compound & space group & functional & remark & E_form [eV/atom] & lab value \\
\hline
ordered Ba0.5Ca0.5Si2 & P6/mmm & DFT (r2SCAN) & - & -0.36 & - \\
NpP2 & P4/nmm & DFT-LDA & - & -0.57 & - \\
Pt7Ni & I4/mmm & DFT (PBEsol) & not the ground state & -0.02 & - \\
Ba2HFBr2 & P-4m2 & DFT (r2SCAN) & - & -2.62 & - \\
Hg2SnSiAs4 & I-42m & DFT-LDA & doubtful: it includes the strain energy of another functional's geometry & 0.04 & - \\
Cu4NiAl5 & P4/mmm & DFT (r2SCAN) & - & -0.30 & - \\
MoO3 (molybdenum trioxide) & Cmcm & hybrid DFT (HSE06) & doubtful: it includes the strain energy of another functional's geometry & -1.83 & MoO3 (orthorhombic, Pnma): formation enthalpy = -745 kJ/mol (298 K) \\
CrTe3 (chromium tritelluride) & P21/m & PET-OMat-S (machine-learned potential) & doubtful: it includes the strain energy of another functional's geometry & -0.06 & - \\